At the r2SCAN+rVV10 and r2SCAN level, Ca4Sb2Te [I-42d] shows an elastic modulus c11 of 88.2 GPa, an elastic modulus c12 of 20.8 GPa, an elastic modulus c13 of 19.8 GPa, an elastic modulus c33 of 84.9 GPa, an elastic modulus c44 of 22.6 GPa and an elastic modulus c66 of 23.9 GPa.
According to r2SCAN+rVV10, F1 Ir1 S1 [R3m] (temp. 300 K) has a frequency at 50% cumulative lattice thermal conductivity for 100 nm grains of 80 cm-1 and a frequency at 90% cumulative lattice thermal conductivity for 100 nm grains of 138 cm-1.
At the HSE06 with spin–orbit coupling level, Cu1 La1 Mg1 Se3 [P2₁/m] shows an intrinsic thermopower at 900 K of -371 μV K⁻¹.
At the r2SCAN+rVV10 level, BaSrMgSe3 [Pnma] (at 300 K) shows a κph ∥ a of 1.6 W/mK, a κ_lat (b axis) of 2.2 W/mK and a κ_lat (c axis) of 1.2 W/mK.